Compound & Symmetry & Functional & Remark & Alloy formation enthalpy from the P21/m parent compounds Sb$_4$S$_3$Se$_3$ and Sb$_4$S$_3$Te$_3$ [meV/atom] \\
\hline
Sb$_4$S$_3$Te$_2$Se & Pm & DFT (r2SCAN) & doubtful: it includes the strain energy of another functional's geometry & 4.386 \\